First-principles data

loss of neutral SH on electron ionization of gas-phase Zn(SH) to leave Zn⁺ and 2 free electrons by ωB97M-V//ωB97X-D3(BJ) (remark: not checked against measurements) -> reaction threshold energy from thermochemistry at 0 K 10.64 eV
Br$_2$-induced oxidation in water of the Ge–Te linkage in a GeH$_2$(OH)–TeGeH$_3$ cluster representing GeTe, 3 more waters included explicitly, 1 mol dm⁻³ etchant, oxidation proceeds stepwise by ωB97M-V/SMD//B3LYP-D4 (remark: this method missed its lab check; the vibrations don't confirm a saddle) -> electronic energy of the second transition state relative to the separated reactants (Ge-O forms, Ge-Te breaks and Br-Br breaks) -106.2 kJ/mol
diamond cubic silicon in Fd-3m, substitutional Mo atom, charge -1, spin 1/2, about D2d symmetry, nucleus: Si with 4 Si at 2.35 to 2.36 Å, 3.87 Å from the atom with the most spin, mean of 8 alike by PBEsol on HSE06 geometries (remark: the isotropic part lacks core polarization) -> A$_{iso}$(²⁹Si) -3.84 MHz, silicon-29 dipolar hyperfine coupling constant (A∥ − A$_{iso}$)/2 -0.85 MHz
N(CH3)3 adsorbed on Ni-terminated δ-Ni2Si(100) (axes b < a < c) by detailed balance with unit sticking on r²SCAN+rVV10//rev-vdW-DF2 (remark: the same calculation in rev-vdW-DF2 missed its lab check on binding energies) -> log10 of the desorption rate constant in s⁻¹ at 200 °C -0.3, log10 of the desorption rate constant in s⁻¹ at 300 °C 2.6, log10 of the desorption rate constant in s⁻¹ at 400 °C 4.6
the reaction O2* → 2 O* on Ru(0001) precovered with 11.8 O per nm², 1.02 nm² cell by harmonic transition-state theory on rev-vdW-DF2 (remark: this method missed its lab check on clean surfaces' barriers; any barrier to entering the layer is left out) -> common logarithm of the reaction probability per surface collision from the gas phase at 300 °C, layer blocking not included 0.0
Cl segregated to the coincidence interface between Mo(001) and TiN(001), optimal segregation site, A = 0.79 nm² per solute, coincidence lattice of 8:9 surface meshes, azimuthal rotation 45°, TiN strained by -0.7% and -0.7% by DFT-r2SCAN (remark: an idealized interface, with no sites tried inside the TiN) -> closest Cl-Ti separation at the solute atom 2.49 Å, closest Cl-Mo separation at the solute atom 2.56 Å, closest Cl-N separation at the solute atom 2.93 Å, Bader charge of solute Cl -0.78 e, Voronoi polyhedral volume of the Cl solute atom 17.2 Å3
LaRu$_3$B$_2$ in P6/mmm, cell and coordinates from the r²SCAN meta-GGA by r²SCAN + Boltzmann transport with a constant mean free path (remark: this method missed its lab check; the bands' parts of the mean Hall coefficient nearly cancel, so unequal scattering could change even its sign) -> ordinary Hall coefficient for B ∥ a and ω$_{cτ}$ ≪ 1 at 295 K (R$_H$ < 0 for electrons) 0.906 ×10⁻¹⁰ m³/C, weak-field ordinary Hall constant at 295 K for a c-axis field (positive if hole-like) 0.490 ×10⁻¹⁰ m³/C, direction-averaged ordinary low-field Hall coefficient R$_H$ at 295 K (negative for electrons) 0.767 ×10⁻¹⁰ m³/C
reaction step ScBr$_3$* + Al(N(CH$_3$)$_2$)2* → ScBr$_2$* + Al(N(CH$_3$)$_2$)2Br* on Al$_3$Sc(111) with both Al and Sc in the terminating layer by harmonic transition-state theory on RPBE//rev-vdW-DF2 -> log10 of the forward rate constant in s⁻¹ at 200 °C, per site at unit coverages 0.8, log10 of the forward rate constant in s⁻¹ at 300 °C, per site at unit coverages 2.7, log10 of the forward rate constant in s⁻¹ at 400 °C, per site at unit coverages 4.0
RuAl in Pm-3m, in shear on (001) along [100], other stresses relaxed by RPBE -> true shear stress at a shear strain of 1.4% 1.67 GPa, true shear stress at a shear strain of 3.5% 4.17 GPa, true shear stress at a shear strain of 7% 8.19 GPa, true shear stress at a shear strain of 10.5% 11.9 GPa, true shear stress at a shear strain of 14% 15.0 GPa
reaction SiHN(C(CH3)(NCH3))(CH3)* → SiN(C(CH3)(NCH3))(CH3)* + H* on ScSi(010) by non-spin-polarized r²SCAN+rVV10//rev-vdW-DF2 in VASP (remark: the same calculation in rev-vdW-DF2 missed its lab check; these minima needn't be the lowest) -> E$_{TS}$ − E$_{min}$, with min the local minimum just before the transition state 0.380 eV, reverse activation energy relative to the adjacent product-side local minimum 0.670 eV
HCl adsorbed on 4H-SiC(0001), with one H on each top Si atom, coverage 1.02 per nm², intact by RPBE-D3//r²SCAN+rVV10 (remark: not checked against measurements) -> adsorption energy, negative when adsorption is favourable -0.14 eV
hydroxylated MgO(111), with 13.1 bridging OH per nm², band of the bend of OH bonded to three Mg and Mo (the higher in wavenumber of 2 such; one mode per cell) at the reacting site after the step O-H* + MoO2Cl2 → O-MoO2Cl* + HCl, 0.9 nm² cell by rev-vdW-DF2 (remark: not checked against measurements; the product may have lower forms) -> integrated IR absorption intensity per cell, polarised along the surface normal 100 km/mol
bare (111) face of copper, reaction [C4H9S]* + Hf(MeCp)2Me(OMe) → Me* + [C4H9S]Hf(MeCp)2(OMe)* (Hf(MeCp)2Me(OMe) = methoxo(methyl)bis(methylcyclopentadienyl)hafnium) at a full inhibitor layer of butanethiol (bound by BuSH → C4H9S* + ½ H2; 6.1 per nm²), 1.48 nm² periodic slab, gas held at 10 Pa by transition-state theory on rev-vdW-DF2//r²SCAN+rVV10 (remark: not checked against measurements; a higher saddle may lie on the way; a product has no bond to the surface, and might desorb; a surface atom is drawn up, over an unknown barrier; an inhibitor lifts off the surface, over an unknown barrier; from a constrained structure, not a true saddle; includes a rearrangement of the surface; the product can fall back, so it assumes a further step that takes 1 s; the top may be a constrained point on the way into the layer; with estimated vibrations) -> log10 of the site-normalized net reaction rate in s⁻¹ at 150 °C, with competing channels neglected -27.4, log10 of the site-normalized net reaction rate in s⁻¹ at 250 °C, with competing channels neglected -25.1, log10 of the site-normalized net reaction rate in s⁻¹ at 350 °C, with competing channels neglected -23.5
C (carbon) in Fd-3m, substitutional As atom, defects of charge +1 at 1 × 10²⁰ cm⁻³, no scattering by free electrons or holes by PBEsol (partly with r²SCAN force constants) + T-matrix and Boltzmann transport (remark: the same calculation in r2SCAN missed its lab check on dopants that give free carriers; from a small supercell, whose images affect the defect strongly) -> average mass-only phonon-defect scattering rate at 4 THz 1.8 ns⁻¹, average mass-only phonon-defect scattering rate at 6 THz 16 ns⁻¹, average mass-only phonon-defect scattering rate at 8 THz 180 ns⁻¹, average mass-only phonon-defect scattering rate at 12 THz 190 ns⁻¹, average mass-only phonon-defect scattering rate at 16 THz 70 ns⁻¹, average mass-only phonon-defect scattering rate at 24 THz 78 ns⁻¹
bare (110) face of molybdenum, MoO2Cl2 adsorbed on a full inhibitor layer of methoxytrimethylsilane (bound by SiMe3(OMe) → SiC4H11O* + ½ H2; 2.6 per nm²), less one molecule per cell,, 1.54 nm² periodic slab, gas held at 10 Pa by transition-state theory on optB88-vdW//r²SCAN+rVV10 (remark: not checked against measurements; with estimated vibrations) -> log10 θ$_{mol}$,eq (fractional, non-reactive) at 400 °C 0.0
wurtzite AlN with 4.17% In and 4.17% La on the cation sublattice, stress-free, Al$_{44}$In$_2$La$_2$N$_{48}$ SQS supercell, one configuration by r²SCAN+rVV10 -> piezoelectrically stiffened longitudinal sound velocity along the c axis 10.06 km s⁻¹
encounter complex in the gas-phase protolytic reaction of WOCl$_4$ with H$_2$O$_2$ yielding WO(OOH)Cl$_3$ and HCl, calculated as a singlet by r²SCAN-D4//ωB97X-D3(BJ) (remark: not checked against measurements) -> ΔH(298 K) relative to separated reactants -57.8 kJ mol⁻¹
otherwise hydrogen-covered silicon (110) surface, reaction Cl* + H* → HCl(g) (recombinative desorption) at two bonded surface atoms (Ge-Cl and Ge-H), 1.25 nm² slab cell by transition-state theory on HSE06-D3(BJ)//r²SCAN+rVV10 (remark: r2SCAN+rVV10 missed its lab check on barriers; the products lie above the transition state) -> lg(k/s⁻¹) at 400 °C -1.7, lg(k/s⁻¹) at 600 °C 1.8, lg(k/s⁻¹) at 800 °C 3.9, lg(k/s⁻¹) at 1000 °C 5.4
isolated system of one neutral fluorine atom and one neutral niobium atom, interaction energy as a fraction of the bare internuclear repulsion, lowest state identified by scalar-relativistic r²SCAN (remark: not checked against measurements) -> Coulomb screening function at an internuclear distance of 0.2 Å 0.266, Coulomb screening function at an internuclear distance of 0.25 Å 0.209, Coulomb screening function at an internuclear distance of 0.3 Å 0.163, Coulomb screening function at an internuclear distance of 0.35 Å 0.130, Coulomb screening function at an internuclear distance of 0.4 Å 0.104, Coulomb screening function at an internuclear distance of 0.45 Å 0.0857
YIrSi$_3$ in I4mm, cell and coordinates from the r²SCAN meta-GGA by r²SCAN + spin-orbit coupling -> G/A (ballistic) across (001) 0.357 ×10¹⁵ S/m², G/A (ballistic) across (100) 0.338 ×10¹⁵ S/m², G/A (ballistic) across (110) 0.344 ×10¹⁵ S/m², G/A (ballistic) across (101) 0.358 ×10¹⁵ S/m², G/A (ballistic) across (111) 0.346 ×10¹⁵ S/m²
IrAl in Pm-3m, free-standing 2.96 nm thick (110) film, [001] transport, 14 ML slab, 300 K by PBEsol on rescaled r²SCAN geometries (remark: not checked against measurements) -> ballistic conductance per unit width 16.4 G₀/nm, specific ballistic conductance G$_b$/A 0.428 ×10¹⁵ S/m², ballistic conductance per unit area relative to bulk 1.25, σ/σ$_{bulk}$ in the constant relaxation time approximation with τ = τ$_{bulk}$ 1.01
SiCH2CHCH2/NiSi(111) with mixed Ni/Si termination by r²SCAN+rVV10//rev-vdW-DF2 (remark: the same calculation in rev-vdW-DF2 missed its lab check; a pose that displaces a surface atom is lower) -> formation energy E$_f$ with respect to gaseous CH$_4$, SiH$_4$ and H$_2$ 1.36 eV
splitting of chemisorbed CH$_2$CH into adsorbed CH$_2$C and a hydrogen adatom on Si-terminated Mo$_5$Si$_3$(110) by harmonic transition-state theory on rev-vdW-DF2 (remark: this method missed its lab check on barriers; the barrier may be too low, as DFT didn't follow the whole path) -> log10 k$_{fwd}$ (s⁻¹) at 200 °C 6.4, log10 k$_{fwd}$ (s⁻¹) at 300 °C 7.6, log10 k$_{fwd}$ (s⁻¹) at 400 °C 8.4, 300 °C reverse rate constant per site at unit coverages, log10(k/s⁻¹) 5.1
SiO$_2$(101) (α-cristobalite, 4.9 single silanols/nm²), band of the umbrella of CH3 bonded to Si (mixed with the rock of CH3 bonded to N; 2 modes per cell) at the reacting site after the step O-H* + SiMe2(NMe2)2 → O-SiMe2(NMe2)* + HNMe2, lateral cell size 1.6 nm² by DFT-PBEsol (remark: such values missed their lab check in r2SCAN+rVV10; the product may have lower forms) -> harmonic vibrational frequency (intensity-weighted average) 1219 cm⁻¹